formula & space group & system & functional & remark & result \\
\hline
TaSiC2 & P3m1 & neutral Si vacancy (site 2 of 4), 48-atom cell & GGA-PBEsol & - & DOS near E$_{F}$ (about ±0.4 eV) 0.315 states/eV per atom \\
V$_{5}$B$_{2}$Si & Fmmm & substitutional Nb on the vanadium site (3-fold site), 1 of 20 replaced & GGA-PBE & - & DOS near E$_{F}$ (about ±0.4 eV) 0.459 states/eV per atom \\
SnMoS$_{2}$Se$_{2}$ & P3m1 & substitutional Sb on the Sn site, 1 of 4 replaced & r2SCAN+rVV10 & - & DOS near E$_{F}$ (about ±0.4 eV) 0.208 states/eV per atom \\
Mo$_{2}$Ta$_{2}$S$_{7}$Se & P3m1 & substitutional Br on the S site (site 7 of 7), 1 of 21 replaced & optB88-vdW & doubtful & DOS near E$_{F}$ (about ±0.4 eV) 0.306 states/eV per atom \\
ZrTa4C5 & R-3m & - & vdW-DF-C09 & - & DOS near E$_{F}$ (about ±0.4 eV) 0.289 states/eV per atom \\
WGeSi & Cm & substitutional Bi on the Ge site (next to 1 Ge, 4 Si and 5 W), 11.1% Bi substitution & GGA-PBE & - & DOS near E$_{F}$ (about ±0.4 eV) 0.244 states/eV per atom \\
nickel (Ni) & - & substitutional Zn atom, 1 of 27 replaced & WC & - & DOS near E$_{F}$ (about ±0.4 eV) 1.434 states/eV per atom; spin polarization P close to the Fermi level -66.90 %; largest local magnetic moment (spin contribution) 0.702 Bohr magnetons \\
ordered W$_{0.5}$Mo$_{0.5}$N & P$\bar{6}$m2 & biaxially strained by +1% in the (0001) plane & GGA-PBE & - & DOS near E$_{F}$ (about ±0.4 eV) 0.581 states/eV per atom \\